DFT results

a free-standing (100) film of 6 cation layers cut from polar orthorhombic (Pca21) HfO2, polar axis c, 1×2 cell, bare, doped with 1 Si for Hf per 51 Å² cell, dopants in the outermost cation layer by PBEsol on r2SCAN+rVV10 geometries (remark: not checked against measurements; the doped film is only metastable) → solution energy with α-cristobalite consumed and monoclinic HfO2 released -0.010 eV per Si, Δ(E_vac,near − E_vac,far) on doping (faces near to and far from the dopants) -0.03 eV